DFT results

At the WC level, rhombohedral AuNiO2 (#166) shows a density of states within about 0.2 eV of the Fermi level of 0.522 states/eV per atom, a mean Fermi velocity of 2.721 10⁵ m/s, a spin polarisation near the Fermi level of 73.37 % and a largest spin moment on one atom of 0.808 μB.
At the vdW-DF2 level, L10 NiFe (biaxial ε∥ = +1%, (110) plane) shows a density of states within about 0.2 eV of the Fermi level of 0.703 states/eV per atom, a mean Fermi velocity of 4.183 10⁵ m/s, a spin polarisation near the Fermi level of -49.37 %, a largest spin moment on one atom of 2.656 μB, an energy relative to the unstrained cell of 1.181 meV/atom and a mean in-plane stress, positive in tension of 1.553 GPa. Experimentally, unstrained Fe0.5Ni0.5 (alloy, Fm-3m) has an ordered moment of 2.6 μB (for Fe, neutron diffraction and magnetometry).
At the PBEsol+SOC level, tetragonal CoAu (#129) shows a density of states within about 0.2 eV of the Fermi level of 0.829 states/eV per atom, a largest spin moment on one atom of 1.661 μB and a largest orbital moment on one atom, in size of 0.058 μB.
At the rSCAN level, cubic VSi2 (#225) shows a density of states within about 0.2 eV of the Fermi level of 0.854 states/eV per atom and a mean Fermi velocity of 4.146 10⁵ m/s.
At the HSE06 level, rhombohedral Zn2InN (#166) shows a density of states within about 0.2 eV of the Fermi level of 0.215 states/eV per atom and a mean Fermi velocity of 6.053 10⁵ m/s.
According to r2SCAN+SOC, CaFe2Al3 (P4/mmm) (on the lattice of CaRu2Al3) has a density of states within about 0.2 eV of the Fermi level of 0.505 states/eV per atom, a largest spin moment on one atom of 2.379 μB and a largest orbital moment on one atom, in size of 0.043 μB.
According to BEEF-vdW, Ir5Ni (P4/mmm) (+2% biaxial strain in the (110) plane) has a density of states within about 0.2 eV of the Fermi level of 1.224 states/eV per atom, an energy relative to the unstrained cell of 16.82 meV/atom and a mean in-plane stress, positive in tension of 9.271 GPa.
At the PBEsol level, tetragonal Cd2AgZn (#99) (in the Au2AgZn lattice) shows a density of states within about 0.2 eV of the Fermi level of 0.218 states/eV per atom, a Drude plasma energy (mean over directions) of 8.520 eV, a Drude plasma energy (in the basal plane) of 8.498 eV, a Drude plasma energy (along c) of 8.563 eV, a resistivity times mean free path, ρλ (mean over directions) of 10.51 10⁻¹⁶ Ω m² and a resistivity times mean free path, ρλ (in the basal plane) of 10.54 10⁻¹⁶ Ω m².
According to LDA, CoNiCuAl3 (P3m1) (-0.8% biaxial strain in the (11-20) plane) has a density of states within about 0.2 eV of the Fermi level of 0.411 states/eV per atom.
At the LDA level, tetragonal Ni5PTe2 (#139) (in the Ni5AsTe2 lattice) shows a density of states within about 0.2 eV of the Fermi level of 0.737 states/eV per atom.
At the HSE06 level, LaZnN (P42/mmc) (on the lattice of LaNiN) shows a density of states within about 0.2 eV of the Fermi level of 0.527 states/eV per atom.
At the BEEF-vdW level, tetragonal Pb2Fe2OS2F2 (#139) shows a density of states within about 0.2 eV of the Fermi level of 0.328 states/eV per atom, a spin polarisation near the Fermi level of -68.31 % and a largest spin moment on one atom of 3.440 μB.
At the PBEsol level, cubic TiTaNb2 (#216) shows a density of states within about 0.2 eV of the Fermi level of 1.755 states/eV per atom, a mean Fermi velocity of 4.197 10⁵ m/s, a shear modulus (Hill average) of 32.88 GPa, a Young's modulus (Hill average) of 92.69 GPa, an elastic constant C11 of 220.4 GPa and an elastic constant C12 of 146.2 GPa.
At the rev-vdW-DF2 level, orthorhombic Sc4Nb3Se (#65) shows a density of states within about 0.2 eV of the Fermi level of 0.984 states/eV per atom.
At the LDA level, Y2C electride (applied [11-20]–[1-100] shear of +1.5%) shows a density of states within about 0.2 eV of the Fermi level of 0.960 states/eV per atom and a mean Fermi velocity of 2.202 10⁵ m/s.
According to LDA, tetragonal WTiPd4 (#123) has a density of states within about 0.2 eV of the Fermi level of 0.829 states/eV per atom.
At the r2SCAN level, rhombohedral TaMoCN (#160) shows a density of states within about 0.2 eV of the Fermi level of 0.346 states/eV per atom, a mean Fermi velocity of 5.784 10⁵ m/s, a Drude plasma energy (mean over directions) of 5.577 eV, a Drude plasma energy (in the basal plane) of 6.602 eV, a Drude plasma energy (along c) of 2.472 eV and a resistivity times mean free path, ρλ (mean over directions) of 10.07 10⁻¹⁶ Ω m².
At the TM level, rhombohedral B4N2PAs (#160) (uniaxial [0001] strain of -0.5%) shows a density of states within about 0.2 eV of the Fermi level of 0.031 states/eV per atom.
According to BLYP, rhombohedral MnCo2Sn4 (#166) has a density of states within about 0.2 eV of the Fermi level of 0.402 states/eV per atom.
According to PBEsol, tetragonal Mo2Si (#140) has a density of states within about 0.2 eV of the Fermi level of 0.772 states/eV per atom, a Drude plasma energy (mean over directions) of 4.908 eV, a Drude plasma energy (in the basal plane) of 4.127 eV, a Drude plasma energy (along c) of 6.180 eV, a resistivity times mean free path, ρλ (mean over directions) of 9.110 10⁻¹⁶ Ω m² and a resistivity times mean free path, ρλ (in the basal plane) of 12.53 10⁻¹⁶ Ω m².
At the PBEsol level, monoclinic Y2Fe2CSi2 (#12) shows a density of states within about 0.2 eV of the Fermi level of 0.466 states/eV per atom.
According to r2SCAN-L, trigonal Au2Al3 (#164) (in the Pt2Al3 lattice) has a density of states within about 0.2 eV of the Fermi level of 0.233 states/eV per atom.
At the TM level, Mg6In2O (P4/mmm) (remark: doubtful: the average over energy may be far from the value at the Fermi level itself, and can even change the other way) shows a density of states within about 0.2 eV of the Fermi level of 0.308 states/eV per atom.
According to HSE06, tetragonal Hf3Zn2In (#123) (uniaxial [001] strain of +0.5%) has a density of states within about 0.2 eV of the Fermi level of 0.622 states/eV per atom, an energy relative to the unstrained cell of 0.155 meV/atom and a uniaxial stress, positive in tension of 0.517 GPa.